{"compound": "CsRb2WCl8", "space_group": "#2", "method": "r2SCAN+U+rVV10", "hole mass (along [110]) [m_e]": 2.5, "hole mass (at 13° from [1−1−1]) [m_e]": 15}
{"compound": "CsSrNbS4", "space_group": "#11", "method": "r2SCAN+rVV10", "hole mass (along b) [m_e]": 0.60, "hole mass (at 2° from a) [m_e]": 4.7, "hole mass (at 2° from the normal to the ab plane) [m_e]": 17}
{"compound": "C10H12N8S2Zn", "space_group": "#15", "method": "r2SCAN+rVV10", "hole mass (along b) [m_e]": 15}
{"compound": "TlCeCu2F8", "space_group": "I422", "method": "r2SCAN+U", "hole mass (in the ab plane) [m_e]": 27, "hole mass (along c) [m_e]": 11}
{"compound": "RbOH·H2O", "space_group": "#36", "method": "r²SCAN", "hole mass (along a) [m_e]": 7.2, "hole mass (along b) [m_e]": 14, "hole mass (along c) [m_e]": 14}
{"compound": "BeCrSnF6", "space_group": "P1", "method": "r2SCAN+U+rVV10", "hole mass (at 23° from [11−1]) [m_e]": 19, "hole mass (at 3° from [1−11]) [m_e]": 30}
{"compound": "MnPdBr6", "space_group": "C2/m", "method": "r2SCAN+U+rVV10", "hole mass (along [101]) [m_e]": 0.81, "hole mass (along [10−1]) [m_e]": 6.5, "hole mass (along b) [m_e]": 40}
{"compound": "ZnTiN2", "space_group": "Pna21", "method": "r²SCAN", "hole mass (along c) [m_e]": 0.72, "hole mass (along b) [m_e]": 3.3, "hole mass (along a) [m_e]": 9.1}
{"compound": "Y2GeCl2", "space_group": "#164", "method": "r2SCAN+rVV10", "hole mass (in the ab plane) [m_e]": 0.69, "hole mass (along c) [m_e]": 19}
{"compound": "RaSbO2Cl", "space_group": "#63", "method": "r²SCAN", "hole mass (along c) [m_e]": 2.3, "hole mass (along a) [m_e]": 2.6, "hole mass (along b) [m_e]": 27}
{"compound": "SrReO4Cl", "space_group": "#12", "method": "r²SCAN", "hole mass (along c) [m_e]": 0.77}
{"compound": "Gd(SeO3)Cl", "space_group": "Pnma", "method": "r²SCAN", "hole mass (along a) [m_e]": 3.0, "hole mass (along c) [m_e]": 6.3, "hole mass (along b) [m_e]": 8.8}
{"compound": "FeH10C8O12", "space_group": "#2", "method": "r2SCAN+U+rVV10", "hole mass (at 11° from [10−1]) [m_e]": 8.5}
{"compound": "SbBO3", "space_group": "Cc", "method": "r2SCAN+rVV10", "hole mass (at 10° from [10−1]) [m_e]": 0.98, "hole mass (at 25° from [101]) [m_e]": 1.5, "hole mass (along b) [m_e]": 1.7}
{"compound": "Pr3TaO7", "space_group": "#63", "method": "r²SCAN", "hole mass (along b) [m_e]": 1.0, "hole mass (along a) [m_e]": 2.5, "hole mass (along c) [m_e]": 5.3}
{"compound": "TlPuO4", "space_group": "#14", "method": "r²SCAN", "hole mass (along a) [m_e]": 2.2, "hole mass (along b) [m_e]": 4.5, "hole mass (normal to the ab plane) [m_e]": 8.1}